DFT results

## H<sub>2</sub>LuO<sub>2</sub>Y (No. 115)
r2SCAN results
crystal density: 6.997 g/cc
average nearest-neighbor distance ⟨d<sub>NN</sub>⟩: 2.250 Å
a-axis length: 3.683 Å
lattice parameter c: 10.43 Å
average Lu-site bond length (8 nearest neighbors): 2.241 Å

## zinc aluminum telluride (ZnAl<sub>2</sub>Te<sub>4</sub>) (No. 82)
r2SCAN results
crystal density: 4.815 g/cc
average nearest-neighbor distance ⟨d<sub>NN</sub>⟩: 2.641 Å
a-axis length: 6.042 Å
lattice parameter c: 11.90 Å
minimum Zn–neighbor distance d<sub>min</sub>: 2.667 Å
experiment: density = 4.95 g/cm³ (defect chalcopyrite, structure assignment uncertain), a = 5.904, c = 12.05 Å (defect chalcopyrite, 298 K, structure uncertain)

## Ag<sub>4</sub>Au<sub>3</sub>Bi<sub>4</sub>Cu (No. 121)
PBEsol results
crystal density: 12.50 g/cc
average nearest-neighbor distance ⟨d<sub>NN</sub>⟩: 2.816 Å
a-axis length: 6.168 Å
lattice parameter c: 13.42 Å
average Bi-site bond length (9 nearest neighbors): 3.034 Å

## C<sub>6</sub>NbTa<sub>4</sub>V (No. 156)
r2SCAN results
crystal density: 12.05 g/cc
average nearest-neighbor distance ⟨d<sub>NN</sub>⟩: 2.199 Å
a-axis length: 3.131 Å
lattice parameter c: 15.25 Å
average V-site bond length (6 nearest neighbors): 2.148 Å

## Ca8N2P2TeSe (Amm2)
r2SCAN results
crystal density: 3.121 g/cc
average nearest-neighbor distance ⟨d<sub>NN</sub>⟩: 2.552 Å
a-axis length: 6.590 Å
b: 6.580 Å
lattice parameter c: 15.14 Å
avg. distance from Te to its 9 NNs: 3.245 Å

## BiAsOS2 (Ima2)
PBEsol results
crystal density: 6.371 g/cc
average nearest-neighbor distance ⟨d<sub>NN</sub>⟩: 2.291 Å
a-axis length: 5.361 Å
b: 6.912 Å
lattice parameter c: 10.24 Å

## VFeSb (F-43m), -1.6% biaxial strain in the (001) plane
PBEsol results
crystal density: 8.263 g/cc
average nearest-neighbor distance ⟨d<sub>NN</sub>⟩: 2.462 Å
shortest bond length from V to its first coordination sphere: 2.462 Å
longest V bond length in the first coordination shell: 2.462 Å
out-of-plane strain normal to (001): 1.251 %

## Mg3ZnSe4 (P-43m)
r2SCAN results
crystal density: 3.714 g/cc
average nearest-neighbor distance ⟨d<sub>NN</sub>⟩: 2.513 Å
a-axis length: 5.878 Å
average Se-site bond length (4 nearest neighbors): 2.546 Å